Q: What does r²SCAN give for the Vac_Se^0 defect (next to 1 Ga and 3 V) in Fe1 Ga1 Se8 V3 (No. 160) (26 atoms per supercell) (remark: doubtful)?
A: The D(E) averaged from about 0.4 eV below to about 0.4 eV above E_F is 0.399 states/eV per atom, the spin polarization around the Fermi energy is 32.67 %, the total magnetic moment per cell is 9.425 μB and the maximum local spin moment is 3.141 μB.

Q: What does HSE give for the Mn_Rh defect in Al2 Ga1 Hf3 Pd1 Rh2 (No. 8) (1/6 substitution) (remark: doubtful: the run may have ended in a false, metastable or unconverged electronic or spin state)?
A: The D(E) averaged from about 0.4 eV below to about 0.4 eV above E_F is 0.375 states/eV per atom.

Task: estimate the optB86b-vdW result for B8 Co3 Fe5 (No. 25).
Answer: D(E) averaged from about 0.4 eV below to about 0.4 eV above E_F 0.728 states/eV per atom, spin polarization around the Fermi energy -28.69 % and maximum local spin moment 1.183 μB

Task: estimate the GGA-PBEsol result for the Ge_Si defect in Sb2 Si1 V4 (No. 15) (1/4 substitution).
Answer: D(E) averaged from about 0.4 eV below to about 0.4 eV above E_F 0.851 states/eV per atom

Task: estimate the GGA-PBEsol result for Fe5B2Ga (I4/mcm).
Answer: D(E) averaged from about 0.4 eV below to about 0.4 eV above E_F 0.846 states/eV per atom, spin polarization around the Fermi energy -42.47 % and maximum local spin moment 2.064 μB

Q: What does HSE give for the Nb_Zr defect in Rh3 Zn2 Zr1 (No. 164) (1/6 substitution)?
A: The D(E) averaged from about 0.4 eV below to about 0.4 eV above E_F is 0.276 states/eV per atom.

Task: estimate the optB86b-vdW result for the Al_Sn defect in Cu10 Sn3 (No. 176) (1/6 substitution) (remark: doubtful).
Answer: D(E) averaged from about 0.4 eV below to about 0.4 eV above E_F 0.227 states/eV per atom

Task: estimate the GGA-PBEsol result for the Ga_Sn defect in La9 Sc1 Sn2 (No. 123) (1/4 substitution).
Answer: D(E) averaged from about 0.4 eV below to about 0.4 eV above E_F 1.272 states/eV per atom